Computed values

DFT-r2SCAN predicts that ZnHf2Si2 [C2/m] has a ρ × λ (worst axis) of 45.1 ×10⁻¹⁶ Ω m².